We ran DFT (r2SCAN) on HfTc4Ga (Cmmm) and found that its formation energy per atom is -0.35 eV per atom. We ran DFT (r2SCAN) on TiNiSi-type TiPtGe and found that its formation energy per atom is -0.84 eV per atom. We ran DFT (r2SCAN) on Ti2O2NI (P21/m) and found that its spectral width of the transparent region above the lowest plasmon frequency is 0.00 eV, its width of the hyperbolic energy window is 1.27 eV, its metric chroma (C*) is 10, its L* is 69, its a* (redness/greenness) is 5 and its b* (yellowness/blueness) is 8. We ran r2SCAN, averaged at 300 K on GeAsP (Pmc21) and found that its average hole effective mass is 0.70 m_0. We ran DFT (r2SCAN) on the nickel cobalt tungsten oxide Ni2CoWO6 (R3) (remark: the magnetic order is undecided) and found that its largest local moment is 2.48 μ_B, its saturation magnetic polarisation J_s is 0.34 T and its energy by which FM order is favored over the best competing order is -14 meV per magnetic atom. When ordered Cs0.5Rb0.5Au (Fm-3m) (carriers: electrons) is calculated with PBEsol, with the gap widened to HSE06's, the high-frequency dielectric constant with the band gap corrected to the HSE06 value is 5.3 and the static relative permittivity ε_r with the bandgap opened to match HSE06 is 9.9. We ran DFT (r2SCAN) on sodium trifluorostannate (P63mc) and found that its V/N is 17.7 Å3/atom. When the cesium barium fluoride CsBaF3 (R3c) is calculated with DFT (r2SCAN), the V/N is 24.9 Å3/atom. When the Tl-Bi compound TlBi (Pmma) is calculated with r2SCAN+rVV10, the formation energy per atom is 0.00 eV per atom. We ran r2SCAN+rVV10 on the cesium thallium yttrium chloride Cs2TlYCl6 (Fm-3m) and found that its formation energy per atom is -2.29 eV per atom. We ran DFT (r2SCAN) on palladium cobaltate (P63/mmc) (remark: the magnetic order is undecided) and found that its largest local moment is 0.06 μ_B, its saturation magnetic polarisation J_s is 0.02 T, its abs((N_↑ − N_↓)/(N_↑ + N_↓)) at E_F is 3 % and its energy by which FM order is favored over the best competing order is 1 meV per magnetic atom. When lithium borohydride (P213) is calculated with hybrid DFT (HSE06), the calculated VBM–CBM gap is 7.42 eV. We ran DFT (PBEsol) on half-Heusler VFeSb and found that its V/N is 15.6 Å3/atom. When sodium hexafluoroantimonate (R-3) is calculated with hybrid DFT (HSE06), the calculated VBM–CBM gap is 7.77 eV. We ran hybrid DFT (HSE06) on ZnP2S3 (P-1) and found that its calculated min. direct gap is 1.66 eV. We ran hybrid DFT (HSE06) on the cesium lithium telluride CsLiTe (P63/mmc) and found that its calculated VBM–CBM gap is 2.74 eV. We ran DFT (LDA) on zinc blende magnesium sulfide and found that its TD-DFT optical penetration depth δ_p at λ = 30.4 nm is 515.2 nm, its TD-DFT optical penetration depth δ_p at λ = 58.4 nm is 31.6 nm, its TDDFT reflectance at 30.4 nm is 0.07 %, its TDDFT reflectance at 58.4 nm is 3.1 % and its absorption length ratio L_abs(30.4 nm)/L_abs(58.4 nm) is 16.3. We ran DD-r2SCANH with spin-orbit coupling on Hg6(PF6)Te4F3 (R3) and found that its DD-r2SCANH minimum direct gap minus fundamental gap is 0.00 eV. We ran r2SCAN+D4 with independent particles and r2SCAN+D4's gap, where absorption reaches 1 per μm on cadmium diarsenide (Pna21) and found that its photon energy at which the absorption coefficient reaches 1 μm⁻¹ is 1.42 eV. We ran DFT (r2SCAN) on paraelectric lithium niobate and found that its m_e* is 0.64 m_0. When the mercury cadmium bromide HgCd2Br6 (C222) is calculated with r2SCAN+rVV10 with independent particles and HSE06's gap, at long wavelengths, the long-wavelength birefringence in the independent-particle approximation is 0.041 and the long-wavelength refractive index (IPA) is 1.96. When IrI2Cl (P-1) is calculated with hybrid DFT (HSE06), the calculated min. direct gap is 2.47 eV. When the zirconium copper antimonide Zr2CuSb3 (P-4m2) is calculated with DFT (r2SCAN), the imaginary part of the interband dielectric function averaged over 800–2500 nm is 24.9, the mean absorption cross section per unit volume of a small sphere in water at wavelengths from 700 to 1350 nm is 5.6 μm² per μm³ and the mean absorption cross section per unit volume of a small sphere in water at wavelengths from 400 to 700 nm is 12.6 μm² per μm³. We ran DFT (r2SCAN) on AgSn3SbTe5 (R3m) and found that its density is 6.55 g cm⁻³, its formation energy ΔE_cp relative to the most competing phases is 17 meV/atom and its cohesive energy is 2.84 eV per atom.